Simulation summary

perfect bulk crystal of NiAl with the CsCl-type structure, tension normal to (112) at 0 K, lateral lattice fixed, no shear, smallest cell so no slip is possible, tensile stress positive by r2SCAN meta-GGA → normal stress (at 30% strain) 29.3 GPa, normal stress (at 33% strain) 28.9 GPa
Σ7 (321)[-111] symmetric tilt grain boundary in fcc Al, stretched perpendicular to the GB plane at 0 K, in-plane lattice parameters fixed, bicrystal of 52 sites, 4.9 Å minimum width, GBs 14 Å apart, energy cutoff of 450 eV, strain measured from the undoped bicrystal length, tension taken as positive by r2SCAN meta-GGA (remark: not fully relaxed) → normal stress (at 21% strain) 6.0 GPa, normal stress (at 24% strain) 6.3 GPa
Σ13 (431)[-111] symmetric tilt grain boundary in bcc Mo, stretched perpendicular to the GB plane at 0 K, in-plane lattice parameters fixed, bicrystal of 40 sites, 2.7 Å minimum width, GBs 13 Å apart, energy cutoff of 450 eV, strain measured from the undoped bicrystal length, tension taken as positive by DFT (PBEsol) → normal stress (at 0% strain) 0.2 GPa, normal stress (at 3% strain) 10.1 GPa, normal stress (at 6% strain) 18.1 GPa, normal stress (at 9% strain) 24.4 GPa, normal stress (at 12% strain) 29.1 GPa, normal stress (at 13.5% strain) 30.7 GPa
perfect crystal of fcc Cu, tension normal to (410) at 0 K, lateral lattice fixed, no shear, smallest cell so no slip is possible, tensile stress positive by RPBE → normal stress (at 18% strain) 16.4 GPa, normal stress (at 21% strain) 17.5 GPa, normal stress (at 24% strain) 18.2 GPa, normal stress (at 27% strain) 18.7 GPa, normal stress (at 30% strain) 19.0 GPa, normal stress (at 33% strain) 19.0 GPa
P at an interstitial site in the Σ3(111)[1-10] symmetric tilt grain boundary of bcc W, 1 P atom per 0.17 nm² of GB, loaded normal to the GB at 0 K, lateral dimensions fixed, 30-site bicrystal, minimum width 4.5 Å, GB spacing 14 Å, strain relative to the clean bicrystal length, tension positive by r2SCAN meta-GGA (remark: not fully relaxed; a rearranged structure's, as it has already given way in part) → normal stress (at 24.75% strain) 20.9 GPa, normal stress (at 25.5% strain) 19.2 GPa, normal stress (at 27% strain) 20.0 GPa
a perfect crystal of fluorite NiSi2, pulled normal to (111) at 0 K with the lateral lattice held and no shear, in its smallest cell, which allows no slip, tension positive by r2SCAN meta-GGA → normal stress (at 0% strain) 0.0 GPa, normal stress (at 3% strain) 7.6 GPa, normal stress (at 6% strain) 13.0 GPa, normal stress (at 9% strain) 17.1 GPa, normal stress (at 12% strain) 20.4 GPa, normal stress (at 15% strain) 22.5 GPa
(10-15) symmetric tilt grain boundary about [1-210] in h.c.p. Ru, stretched perpendicular to the GB plane at 0 K, in-plane lattice parameters fixed, bicrystal of 60 sites, 2.7 Å minimum width, GBs 12 Å apart, energy cutoff of 450 eV, strain measured from the undoped bicrystal length, tension taken as positive by DFT (PBEsol) (remark: not fully relaxed) → normal stress (at 10.5% strain) 17.7 GPa, normal stress (at 12% strain) 20.1 GPa, normal stress (at 15% strain) 17.8 GPa, normal stress (at 18% strain) 19.5 GPa